Calculated properties

| Crystal | System | Method | Distance from the Fe center to the ligand's coordinated ring nitrogen [Å] | Distance from Fe to the nearest coordinated water oxygen [Å] | Longest Fe–water bond distance [Å] |
|---|---|---|---|---|---|
| aqueous [Fe(C2H3N3)2(H2O)4]³⁺ | octahedral, sextet, ligand bound by 2 ring N, protonated at ring N ×2; ligand, in any protonation state: 1,2,4-triazole | B3LYP-D4/C-PCM with no outer waters | 2.090 | 2.045 | 2.062 |
| [Fe(C₃H₄N₂)(H₂O)₅]³⁺(aq) | octahedral, sextet, ligand bound by 1 ring N, protonated at ring N; ligand, in any protonation state: imidazole | B3LYP-D4/C-PCM with no outer waters | 2.022 | 2.051 | 2.088 |